Simulation summary

formula & case & functional & remark & result \\
\hline
inward diffusion of H at the Mo/Si-terminated tetragonal MoSi2(110) surface & 1.9 H atoms/nm², from its most stable site on the surface to that up to 2.15 Å deep & BEEF-vdW on rescaled rev-vdW-DF2 geometries & not checked against measurements & overall barrier height excluding zero-point energy 1.38 eV \\
a single W adatom on two layers of pseudomorphic Cu on Ir(111) & - & r2SCAN+rVV10 & the adatom is metastable, as it's lower once it enters or rearranges the surface; it's partly embedded in the top layer; functionals disagree on its spin; the added element's arrangement is assumed & adatom–surface-atom exchange energy -1.519 eV \\